First-principles data

amorphous In-Ga-Zn oxide (In:Ga:Zn = 1:3:2), O atom (bonded to 2 Ga and 2 Zn; 3.20 Å from the defect) at an O vacancy holding one H (charge +1; as H on metal; the missing O was bonded to 3 Ga and 1 Zn; nearest metals Ga at 1.8 Å, Ga at 2.2 Å, Ga at 2.3 Å, Zn at 2.3 Å and Ga at 2.9 Å) by r2SCAN (remark: not checked against measurements; a learned potential made the glass; without the cell's charged background, about 0.2 eV higher per unit of positive charge; with the core hole its sign may differ) → initial-state ΔBE(O 1s) vs. the O mean in the defect-free film 0.14 eV, initial-state ΔBE(O 1s) vs. the same atom without the defect 0.13 eV
reaction Ni(CH2CHCH2)(Cp)* → Ni(Cp)* + CH2CHCH2* on Ni/Si-terminated NiSi(111) precovered with 2.6 Si per nm², cell cross-section 1.16 nm^2 by r2SCAN+rVV10//rev-vdW-DF2 (remark: the same calculation in rev-vdW-DF2 missed its lab check on clean surfaces' barriers; the clean surface was searched harder than the layer) → transition-state destabilisation relative to the clean surface, both energies referenced to the gas (positive = less stable) -0.01 eV
non-crystalline SiO2 bearing 4.1 fluorine atoms per nm², etch step (*O)2SiF2 + CF3(g) → (*O)SiF2(CF3) + *O• (CF3• breaking the Si-O back bond, from the Si side), before its 1.61 Å bond breaks, one Si at the site has bonded neighbors F at 1.56, 1.58 Å and O at 1.60, 1.61 Å, simulation cell area 1.45 nm² by r2SCAN+rVV10 (remark: one patch of a glass that a learned potential made; one site of one small amorphous model; the surface is metastable, as it has a lower form) → μ_⊥(TS) − μ_⊥(initial surface) per cell, positive toward the vacuum -0.10 e Å, outward dipole moment of the cell with the products adsorbed, relative to the unreacted surface -0.09 e Å
Sn(NMe2)4 adsorbed on bare cubic TaN(100), distorted, not dissociated, surface concentration 0.65E14 cm-2 by rev-vdW-DF2 (remark: the same calculation in r2SCAN+rVV10 missed its lab check; the thin slab distorts; the surface is metastable, as it has a lower form; at best metastable, as a reacted form is lower in r2SCAN+rVV10) → adsorbate binding energy E_b (more negative = stronger binding) -3.03 eV
clean Ga-adatom GaN(0001)-(2×2) surface, reaction Al(CH3)3(g) → Al(CH3)2* + CH3* (dissociative adsorption; Al(CH3)2 goes to the Ga rest atom and CH3 to the Ga adatom) at an adatom and the nearest rest atom (bare Ga and bare Ga), periodic surface cell, 1.05 nm² by r2SCAN+rVV10 (remark: the saddle covers only a later part of the step) → transition-state interatomic distance of the Al–Ga bond made in the reaction 3.53 angstrom, transition-state interatomic distance of the C–Ga bond made in the reaction 2.00 angstrom, transition-state interatomic distance of the Al–C bond broken in the reaction 2.85 angstrom, lower bound on the imaginary frequency of the transition state 74 cm⁻¹
Ag lattice-matched in-plane to an Ta(110) substrate, 1 ML by r2SCAN+rVV10 → work function 3.99 eV, shortest interfacial bond length to substrate Ta 2.84 angstrom, Bader atomic charge averaged over the first layer -0.31 e, magnitude of the Hirshfeld spin population N↑ − N↓ per atom in the top layer 0.00 Bohr magnetons, top-layer d-band center, ε_d − E_F -4.81 eV
gaseous ZnHF⁺, doublet, cation of: fluorohydridozinc by ωB97X-D3(BJ) → Zn–H distance 1.998 angstrom, Zn–F distance 1.716 angstrom, fluorine–zinc–hydrogen angle 179 °
gas-phase dissociative electron attachment e⁻ + InCl3(py) → InCl2(py)⁻ (as loosely held pieces) + Cl, py: pyridine by ωB97M-V//ωB97X-D3(BJ) (remark: not checked against measurements) → thermodynamic energy threshold E_thr at 0 K 1.36 eV